Q: What does HSE06 give for CsRbS in P4/nmm?
A: The calculated band gap is 2.95 eV.

Q: What does r²SCAN give for Ag₂Au₈In in C2/m?
A: The electrons per atom (filled shells, Ag 4d) is 9.9, the band centre from the Fermi level (filled shells, Ag 4d) is -4.47 eV, the electrons per atom (filled shells, Au 5d) is 9.7, the band centre from the Fermi level (filled shells, Au 5d) is -4.44 eV, the electrons per atom (filled shells, In 5s) is 1.4 and the band centre from the Fermi level (filled shells, In 5s) is -5.88 eV.

Q: What does r2SCAN+rVV10 give for Rb₂NaSrCl₅ in Cmc2₁?
A: The nearest neighbours (Na–Cl) is 2.60 Å, the nearest neighbours (Sr–Cl) is 2.86 Å and the nearest neighbours (Rb–Cl) is 3.19 Å.

Q: What does r2SCAN+rVV10 give for Ce₆PaS₁₂ in R3̄?
A: The electrons per atom (filled shells, S 3p) is 4.5 and the band centre from the Fermi level (filled shells, S 3p) is -2.89 eV.

Q: What does r2SCAN+rVV10 give for Sb17S27 in P1?
A: The formation energy is -0.24 eV/atom.

Q: What does r²SCAN give for TiTa₂Sn in Cmcm?
A: The states at the Fermi level is 0.92 per eV per atom.

Task: estimate the r²SCAN result for Ta₃W in Pm3̄n.
Answer: unscreened plasma energy of free electrons 3.51 eV, lowest plasmon 22.43 eV, sunlight absorbed by an opaque piece 37 %, daylight through a 10 nm film 15 % and mean interband ε2 from 800 to 2500 nm 53

Task: estimate the HSE06 result for C₂₀H₂₆O₁₆Zn₂ in P1̄.
Answer: calculated band gap 3.69 eV